{"compound": "MnInPuCl6", "space_group": "P-31c", "method": "r2SCAN+U", "formation energy from the elements [eV atom⁻¹]": -1.83}
{"compound": "Ca5Ag6In", "space_group": "Immm", "method": "r2SCAN", "formation energy from the elements [eV atom⁻¹]": -0.27}
{"compound": "Li2PbCdBr6", "space_group": "R3", "method": "r2SCAN+rVV10", "formation energy from the elements [eV atom⁻¹]": -1.29}
{"compound": "Ra(XeF2)5(AsF6)2", "space_group": "Fmmm", "method": "r2SCAN", "formation energy from the elements [eV atom⁻¹]": -1.69}